DFT results

r²SCAN predicts that a neutral Br vacancy (site 4 of 4) in ferroelectric α-K2ZnBr4 in P21 (28-atom cell, from the pure elements) has a formation enthalpy of 3.6 eV.

PBEsol gives neutral cobalt on the manganese site in Co4 In1 Mn1 in No. 216 (24-atom supercell, referenced to the pure elements) a formation enthalpy of 0.5 eV.

r²SCAN predicts that a neutral vanadium vacancy defect (site 2 of 2) in Au1 C2 Cu1 V4 in No. 187 (32-atom supercell, referenced to the pure elements) has a formation enthalpy of 3.7 eV.

PET-OMAD-S (machine-learned potential) gives a neutral strontium vacancy defect in Al4 Ir1 Pt3 Sr2 in No. 115 (30-atom supercell, referenced to the pure elements) a formation enthalpy of 3.2 eV.